Computed values

Within r2SCAN ΔSCF on r2SCAN+rVV10 geometries, a surface Al atom (bonded to 4 O and F, and to F of the adsorbate; 1.8 Å below the adsorbate-free surface's top heavy atom) beside intact adsorbed NF3 on amorphous Al<sub>2</sub>O<sub>3</sub> surface at a coverage of 7.2 F atoms per nm² (θ = 0.90 nm⁻²) (remark: its lab check passed, but had no case like this; one small patch, and a learned potential made the glass; the surface is metastable, as it has a lower form; partly dissociated, with a bond stretched by over 18%; at best metastable, as a reacted form is lower) is found to have a core-level Al 2p3/2 binding-energy shift (relative to the substrate's own line) of 0.89 eV, an initial-state part of the Al 2p3/2 shift (relative to the substrate's own line) of 0.68 eV and a final-state (screening) part of the Al 2p3/2 shift (relative to the substrate's own line) of 0.21 eV. Within B2GP-PLYP-D3(BJ)//ωB97X-D3(BJ), ion-pair production in the gas phase (e + ZrF<sub>2</sub>(OH)<sub>2</sub> → ZrF(OH)<sub>2</sub>⁺ + F⁻ + e) (remark: not checked against measurements) is found to have a thermochemical threshold energy at 0 K of 10.17 eV.